{"compound": "OsAl", "space_group": "Pm3̄m, No. 221", "system": "gallium diffusion by exchange with a vacancy, on Al's site, paired with a vacancy of Al", "method": "PBEsol on r2SCAN geometries", "remark": "not checked against measurements; an upper bound; activation energies built on it missed their lab check", "migration barrier (in all three dimensions) [eV]": 3.86, "top of the highest hop in which the guest moves (above the lowest guest-vacancy pair) [eV]": 3.36}